DFT results

With G0W0@r2SCAN, we obtain for Sb5Te4 (space group P-3m1) (start: r²SCAN) a hot-electron lifetime at 2 eV (G0W0) of 7.7 fs, an electron λ_inel (2 eV, G₀W₀) of 5.2 nm, a hot-hole lifetime at 2 eV (G0W0) of 13.5 fs, a hot-hole inelastic mean free path λ_h at 2 eV from one-shot GW of 10.3 nm and an electron λ_inel (5 eV, G₀W₀) of 2.2 nm.

With r²SCAN, we obtain for rhombohedral Ti₂ZnMgO₆ (space group R3) a magnetic moment of 0.00 μB/atom.

With r2SCAN+rVV10, we obtain for the (132) face of orthorhombic CdMg₂Te₃ (space group Imm2) a surface formation energy of 0.44 J m⁻².

With r²SCAN, we obtain for the (112̄1) face of hexagonal RuZr₆Si₂ (space group P6̄2m) a surface formation energy of 1.77 J m⁻².